Simulation summary

HfMn2P2, (100) film, about 8 Å thick (on the ordered crystal's own axes), with Cr for the outermost Mn
functional: GGA-PBEsol
work function: 4.34 eV

ordered MgSe0.5Te0.5 (#123)
functional: r2SCAN meta-GGA
CBM effective mass: 0.26 m_0

Zr2PdZn2 (P4/mbm), neutral Zn-on-Pd antisite, 30-atom cell, from the pure elements
functional: GAM
remark: doubtful: it includes the strain energy of another functional's geometry
energy of formation: 0.56 eV

TaNb2Mo2Si10 (Fmmm), (001) surface, 11.4 Å film
functional: r2SCAN meta-GGA
specific surface energy: 2.02 J m-2

ordered Sn0.2Si0.8C (#156), B at the Si position (site 1 of 4), substitution level 1/16
functional: PBEsol+D3(BJ)
remark: doubtful: it includes the strain energy of another functional's geometry
substitution energy: 2.45 eV

Co1 Fe5 Rh2 (#139)
functional: GGA-PBEsol
ρ: 9.297 g cm⁻³
average distance from each atom to its closest neighbor: 2.508 Å
lattice parameter along the a axis: 5.783 Å
length of lattice vector c: 5.810 Å
average distance from Rh to its 8 nearest neighbors: 2.508 Å
average distance from Co to its 8 nearest neighbors: 2.508 Å

CrMnPd6 (P4/mmm), Fe substituting for Cr, 1 in 4
functional: GGA-PBEsol
N(E) within ~0.4 eV of E_F: 1.106 states/eV per atom
spin polarisation near the Fermi level: 31.41 %
cell spin magnetic moment: 28.71 μ_B
highest spin moment of any atom: 3.907 μ_B

Cu5 Sc1 (#216), Mg at the Sc position, 25% Mg substitution
functional: HSE06 hybrid DFT
N(E) within ~0.4 eV of E_F: 0.394 states/eV per atom

ordered Mg0.5Zn0.5O(100) surface (#115), film 8.1 angstroms in thickness
functional: HISS
calculated energy band gap: 4.42 eV
measured: Mg0.5Zn0.5O (alloy): band gap 4.5 eV (film, metastable solid solution)

yttrium disulfide(010) surface (#12), film 4.3 angstroms in thickness
functional: HSE06 hybrid DFT
specific surface energy: 0.59 J m-2

Hf3VS8 (P2/m)
functional: r2SCAN+D3(BJ)
N(E) within ~0.4 eV of E_F: 0.239 states/eV per atom
spin polarisation near the Fermi level: 73.71 %
highest spin moment of any atom: 1.228 μ_B

O8 Si1 Sn6 (#119), Na at the Sn position, substitution level 1/12
functional: HSE06 hybrid DFT
remark: doubtful: it includes the strain energy of another functional's geometry
substitution energy: -0.14 eV

laurionite-type HPbOI
functional: HSE06 hybrid DFT
ΔE_f: -1.01 eV/atom

Co1 Fe1 Ni3 (#107)
functional: GGA-PBEsol
average volume per atom: 10.5 Å³/atom

Pd4 Rh1 Ti5(110) surface (#123), film 8.0 angstroms in thickness
functional: HSE06 hybrid DFT
calculated energy band gap: 0.00 eV

Ga1 La3 O1 (#166), S at the O position, substitution level 1/7
functional: HSE06 hybrid DFT
N(E) within ~0.4 eV of E_F: 0.515 states/eV per atom

NbMo3S3Se5 (Cm), N substituting for S (next to 2 Mo and 1 Nb), 1 in 6
functional: r2SCAN+rVV10
remark: doubtful: it includes the strain energy of another functional's geometry
substitution energy: 1.72 eV

HfNbMn2 (Fm-3m)
functional: GGA-PBEsol
elastic constant C12: 117.5 GPa
elastic constant C44: 54.13 GPa
highest spin moment of any atom: 0.291 μ_B
Hill-averaged Poisson ratio: 0.331
polycrystalline longitudinal sound velocity: 5.321 km s⁻¹
aggregate shear-wave velocity V_S: 2.672 km s⁻¹

As1 Sc1 Se1(001) surface (#62), film 9.0 angstroms in thickness
functional: HISS
calculated energy band gap: 0.85 eV

Au1 S2 Sb1(010) surface (#2), film 11.6 angstroms in thickness
functional: GGA-PBEsol
specific surface energy: 0.35 J m-2

PdNi3 (R-3m), (11-20) surface, 6.4 Å film
functional: DFT-LDA
magnetic moment per atom: 0.61 μB per atom

Co6 Ni1 Pd1 (#156), Cu at the Co position (site 5 of 6), 16.7% Cu substitution
functional: HSE06 hybrid DFT
N(E) within ~0.4 eV of E_F: 0.331 states/eV per atom
spin polarisation near the Fermi level: -29.43 %
cell spin magnetic moment: 11.32 μ_B
highest spin moment of any atom: 2.235 μ_B

K2 Pt1 Sb2(100) surface (#63), film 6.9 angstroms in thickness
functional: DFT-LDA
E_vac − E_CBM: 1.37 eV

Hf2 Ni1 Si2 (#127)
functional: HISS
calculated energy band gap: 0.00 eV

LaInAl (P-6m2)
functional: GGA-PBEsol
N(E) within ~0.4 eV of E_F: 0.567 states/eV per atom

Pb2 Sr1 Te3 (#164)
functional: MACE-MPA-0 (machine-learned potential)
Hill shear modulus: 20.82 GPa
VRH-averaged elastic modulus E: 52.64 GPa
elastic constant C11: 63.90 GPa
elastic constant C12: 20.25 GPa
elastic constant C13: 27.91 GPa
elastic constant C33: 54.81 GPa

Ca2 N3 P1 (#64)
functional: HSE06 hybrid DFT
average volume per atom: 12.5 Å³/atom

Ni1 Si4 Ti1 (#12), neutral Ni on the Si site (next to 1 Ni, 3 Si and 3 Ti), 36-atom cell, chemical potentials of the pure elements
functional: DFT-LDA
remark: doubtful: it includes the strain energy of another functional's geometry
energy of formation: 0.44 eV

cobalt (#225), W on a lattice site, substitution level 1/27
functional: PET-OMat-S (machine-learned potential)
substitution energy: 0.55 eV

Cs1 F6 Hg1 Na1 (#149), neutral F monovacancy, 27-atom cell, chemical potentials of the pure elements
functional: GGA-PBEsol
energy of formation: 0.39 eV

CaZnHf2N4 (Cmcm), Li substituting for Zn, 1 in 4
functional: HSE06 hybrid DFT
calculated max. energy gap near E_F: 1.532 eV
calculated occupied-unoccupied gap: 0.000 eV

ordered Mg0.25Zn0.75Se (#215), neutral Mg monovacancy, 32 atoms per supercell
functional: HISS
calculated max. energy gap near E_F: 2.788 eV
calculated occupied-unoccupied gap: 0.000 eV